Calculated properties

When C1 F2 Sc1 Y1 [P3m1] is calculated with r2SCAN, the occupation n_2p per F atom is 5.6 and the centroid of the occupied F 2p PDOS (E_VBM = 0) is -6.55 eV.

We ran r2SCAN on Sc6Ni5Ge (scandium nickel germanide) [Immm] and found that its density of states at the Fermi level is 0.67 per eV per atom.

We ran r²SCAN+U on B2 H2 Mn4 O18 Si4 Sn1 [P-1] and found that its average net Bader charge per Mn atom is 1.59 e, its average net Bader charge per Sn atom is 2.63 e, its average net Bader charge per H atom is 0.64 e, its average net Bader charge per Si atom is 3.33 e, its average net Bader charge per B atom is 2.44 e and its average net Bader charge per O atom is -1.58 e.

When C4H10Cl2S2Zn [P21/c] is calculated with r²SCAN+rVV10, the mh* (∥ c) is 2.6 mₑ, the mh* along b is 5.8 mₑ and the effective mass of holes normal to the (100) plane is 22 mₑ.

When PdGe2 [Fm-3m] is calculated with r2SCAN, the imaginary dielectric function ε2 (interband only) at 3 eV is 13 and the imaginary dielectric function ε2 (interband only) at 5 eV is 7.1.

When intermetallic Ba3CaMg8 [R3m] is calculated with r2SCAN, the average net Bader charge per Ba atom is 0.91 e, the average net Bader charge per Ca atom is 1.25 e and the average net Bader charge per Mg atom is -0.50 e.

When intermetallic La2MgGa [P4/mmm] is calculated with r2SCAN, the EFG tensor eigenvalue Vzz for La is 6.43 ×10²¹ V/m², the La quadrupolar asymmetry parameter ηQ is 0.37, the magnitude of e²qQ/h at the La site is 32.0 MHz, the highest nuclear quadrupole resonance frequency of lanthanum is 6.76 MHz, the EFG tensor eigenvalue Vzz for Mg is -0.41 ×10²¹ V/m² and the Mg quadrupolar asymmetry parameter ηQ is 0.00.

When PbFCl-type CeOBr is calculated with r²SCAN+rVV10, the average electron effective mass is 2.00 mₑ.

When Hf2ON2 [P1] is calculated with r2SCAN, the convex hull distance ΔE_hull is 6 meV atom⁻¹, the cohesive energy (E_coh) is 7.49 eV per atom, the density is 10.49 g cm⁻³ and the ΔEf with SOC is -2.460 eV per atom.

We ran r2SCAN on intermetallic TiPd4Pt [C2/m] and found that its atomic volume is 15 Å3/atom.

We ran r2SCAN on intermetallic ZrNi2Pd [P4/mmm] and found that its atomic volume is 14 Å3/atom.

We ran r2SCAN on CrFeGe2 (chromium iron germanide) [P2_1] and found that its intraband plasma frequency is 2.11 eV, its rms Fermi velocity ⟨v_F²⟩^(1/2) is 2.92 ×10⁵ m/s, its interconnect figure of merit ρλ is 34.6 ×10⁻¹⁶ Ω m², its ħω_p,min is 1.88 eV, its largest principal value of ωp is 2.29 eV and its resistivity scaling figure of merit ρλ for the best axis is 30.2 ×10⁻¹⁶ Ω m².

We ran r²SCAN+U shifted to the HSE06 gap on KCeCoF6 (potassium cerium cobalt fluoride) [P-31c] and found that its refractive index at 589 nm (E ⊥ c) is 1.45 and its refractive index along the c axis at 589 nm is 1.41.

When intermetallic Y2CoZn3 [Cm] is calculated with r2SCAN, the average net Bader charge per Y atom is 1.61 e, the average net Bader charge per Co atom is -0.87 e and the average net Bader charge per Zn atom is -0.78 e.

When C22H36F8I2N2O2 [P-1] is calculated with r²SCAN+rVV10, the electron effective mass along a direction 7° from [100] is 24 mₑ.

When Pb3Fe2(PO4)4 [P21/c] is calculated with r²SCAN+U, the elastic shear modulus is 40.2 GPa, the E is 104 GPa, the Poisson's ratio (μ) is 0.29, the density is 5.39 g cm⁻³, the incompressibility K is 81.9 GPa and the universal anisotropy index A^U is 0.48.

We ran r2SCAN on La4AgCu6S10 (lanthanum silver copper sulfide) [P-1] and found that its average net Bader charge per Ag atom is 0.48 e, its average net Bader charge per La atom is 1.90 e, its average net Bader charge per Cu atom is 0.49 e and its average net Bader charge per S atom is -1.10 e.

We ran r2SCAN on hexagonal BaAl2O4 [P63] and found that its rate of change of the band gap with pressure is 47.0 meV/GPa, its calculated slope of Eg versus the natural logarithm of volume is -4.32 eV, its calculated change in the smallest direct energy gap per unit volumetric strain is -4.65 eV and its incompressibility K is 92.0 GPa.

When Ca5YGa6 [Immm] is calculated with r2SCAN, the wavelength of the reflectance dip is 500 nm and the reflectance at the dip minimum is 57 %.

When intermetallic Fe4NiRh [C2/m] is calculated with r2SCAN, the E_f is -0.1 eV per atom.

We ran HSE06 on SrCa2S3 (strontium calcium sulfide) [Immm] and found that its calculated band gap is 3.4 eV.

When AgBi2TaO6 [P21/c] is calculated with r2SCAN, the ratio of bulk modulus to shear modulus is 1.86, the longitudinal acoustic velocity is 3.81 km s⁻¹, the vt is 2.13 km s⁻¹, the vm is 2.38 km s⁻¹, the Debye temperature is 288 K and the κ_min is 0.75 W/m·K.

When CaRhAs2 [Cmcm] is calculated with r2SCAN, the mean atoms-in-molecules (AIM) basin volume for Ca is 14.0 Å3, the mean atoms-in-molecules (AIM) basin volume for Rh is 19.8 Å3 and the mean atoms-in-molecules (AIM) basin volume for As is 23.2 Å3.

When intermetallic HfTi2Mo [Immm] is calculated with r2SCAN, the absorption cross section per unit volume of a small sphere in water from 400 to 700 nm is 12 μm²/μm³ and the absorption cross section per unit volume of a small sphere in water from 700 to 1350 nm is 5.0 μm²/μm³.

When ScZn2Al [Cmcm] is calculated with r2SCAN, the mean atoms-in-molecules (AIM) basin volume for Sc is 11.5 Å3, the mean atoms-in-molecules (AIM) basin volume for Zn is 18.8 Å3 and the mean atoms-in-molecules (AIM) basin volume for Al is 16.4 Å3.

We ran HSE06 on NiTi2O5 (nickel titanium oxide) [Cmcm] and found that its calculated band gap is 3.3 eV.

We ran r²SCAN+rVV10 shifted to the HSE06 gap on PbBi2Se4 [R-3m] and found that its refractive index at 589 nm (E ⊥ c) is 5.93 and its refractive index along the c axis at 589 nm is 4.77.

When Ba2Ag3In5 [P-4m2] is calculated with r2SCAN, the E_f is -0.4 eV per atom.

When C16H13ClO2 [P2_1] is calculated with r²SCAN+rVV10, the atomic volume is 10 Å3/atom.

When intermetallic Hf2MnPd [P4/mmm] is calculated with r2SCAN, the occupation n_5d per Hf atom is 3.0, the occupied Hf 5d band center relative to the Fermi level is -2.59 eV, the occupation n_3d per Mn atom is 6.0, the occupied Mn 3d band center relative to the Fermi level is -1.56 eV, the occupation n_4d per Pd atom is 9.2 and the occupied Pd 4d band center relative to the Fermi level is -4.12 eV.

When La3BiCu2O8 (lanthanum bismuth copper oxide) [P4mm] is calculated with r²SCAN+U, the atomic volume is 14 Å3/atom.

We ran r2SCAN on intermetallic VFe2Rh [P4/mmm] and found that its net magnetic moment μ is 0.9 μB/atom.